First-principles data

Within rev-vdW-DF2, Pb4SSeTe2 (Pm, #6) is found to have a crystal density of 7.804 g/cm3, an average nearest-neighbor distance of 3.029 Å, an a of 4.529 Å, a unit cell dimension b of 4.457 Å, a c-axis lattice parameter of 12.60 Å and a lattice angle β of the conventional cell of 90.14 deg.
the cadmium mercury sulfide CdHg2S3 (C222, #21) was studied in MACE-MPA-0 (machine-learned potential), where its enthalpy of formation equals -0.30 eV per atom.
Within PBEsol, TaNbCN (P3m1) (+1.2% biaxial strain in the (11-20) plane) is found to have a V/N of 13.4 Å^3/atom.
Hf4CoIr3Sb4 (P-43m) (+1.5% uniaxial strain along [111]) was studied in r2SCAN, where its harmonic average of the effective mass of holes over crystal directions equals 0.320 m₀, its strain energy Es equals 2.904 meV/atom and its applied uniaxial stress (σ > 0 for tension) equals 3.079 GPa.